DFT results

Compound & Space group & Case & Functional & Remark & Adsorption energy per H atom relative to ½ H$_2$ (negative = bound, no ZPE) [eV] \\
\hline
Ir & Fm-3m & free-standing 0.68 nm thick (110) film, 5 atomic layers, with 9.5 H atoms/nm² adsorbed in an ordered layer on the top face & PBEsol on rescaled r2SCAN geometries & not checked against measurements & -0.76 \\
Cu & Fm$\bar{3}$m & free-standing (111) nanofilm (thickness 0.62 nm), thickness: 3 atomic layers, adsorbate: H (ordered, top side only), coverage: 9 atoms/nm² & RPBE on rescaled r2SCAN geometries & not checked against measurements & -0.04 \\
RuAl & Pm$\bar{3}$m & free-standing (111) nanofilm (thickness 0.78 nm), 9 atomic planes, Al termination on each side, ordered H adsorption on the top surface at 6.5 atoms nm⁻² & PBEsol on rescaled r2SCAN geometries & not checked against measurements & -1.02 \\
Rh & Fm$\bar{3}$m & free-standing (111) nanofilm (thickness 1.76 nm), thickness: 8 atomic layers, adsorbate: H (ordered, top side only), coverage: 8 atoms/nm² & DFT-r2SCAN & not checked against measurements; magnetic here, unlike the bulk, perhaps spuriously; for the clean film: the relaxation wasn't fully converged & -0.57 \\
NiSi & Pnma & free-standing (010) nanofilm (thickness 0.67 nm), thickness: 4 atomic layers, adsorbate: H (ordered, top side only), coverage: 3.5 atoms/nm² & RPBE on rescaled r2SCAN geometries & not checked against measurements & -0.35 \\
NiAl & Pm$\bar{3}$m & free-standing (111) nanofilm (thickness 0.74 nm), 9 atomic planes, Al termination on each side, ordered H adsorption on the top surface at 7.1 atoms nm⁻² & DFT-r2SCAN & not checked against measurements & -0.41 \\